Computed values

formula & space group & system & method & remark & m$_{e}$* [mₑ] \\
\hline
Ba$_{3}$SeTe$_{2}$ & #164 & - & HSE & - & 0.38 \\
Zn$_{2}$Cd$_{2}$STe$_{3}$ & #35 & - & mTASK & - & 0.16 \\
BaCaTi$_{2}$O$_{6}$ & #99 & - & vdW-DF-cx & doubtful & 0.59 \\
palladium selenite & #12 & 2D slab, 1L & HSE & - & 0.72 \\
AgCrP2S6 & P2/c & - & HSE & not the ground state & 1.33 \\
Cs$_{2}$LiAgBr$_{4}$ & #99 & - & GGA-PBEsol & - & 0.31 \\
Ca$_{2}$TiPb$_{3}$O$_{10}$ & #2 & - & r²SCAN & - & 0.33 \\
Mg$_{2}$GaPN$_{4}$ & #31 & - & HSE & - & 0.32 \\